Computed values

DFT (r2SCAN) run on amorphous indium-gallium oxide (1:5 In:Ga), O atom (bonded to 2 In and 1 Ga; 3.18 Å from the defect) at an O vacancy holding one H (charge +1; as H on metal; the missing O was bonded to 1 In and 2 Ga; nearest metals Ga at 2.0 Å, In at 2.1 Å, Ga at 3.0 Å, Ga at 3.1 Å and Ga at 3.6 Å) (remark: not checked against measurements; a learned potential made the glass; without the cell's charged background, about 0.2 eV higher per unit of positive charge; with the core hole its sign may differ) finished: O 1s binding energy shift in the initial-state approximation, relative to the O mean in the pristine film = -0.05 eV, initial-state ΔBE(O 1s) vs. the same atom without the defect = 0.21 eV
DFT (r2SCAN) run on amorphous In-Ga oxide (In:Ga = 1:2), O atom (bonded to 3 Ga; 3.72 Å from the defect) at an O vacancy holding one H (charge +1; as H on metal; the missing O was bonded to 1 In and 2 Ga; nearest metals Ga at 1.9 Å, In at 2.2 Å, Ga at 2.3 Å, Ga at 3.1 Å and Ga at 3.7 Å) (remark: not checked against measurements; a learned potential made the glass; without the cell's charged background, about 0.2 eV higher per unit of positive charge; with the core hole its sign may differ) finished: O 1s binding energy shift in the initial-state approximation, relative to the O mean in the pristine film = 0.83 eV, initial-state ΔBE(O 1s) vs. the same atom without the defect = 0.01 eV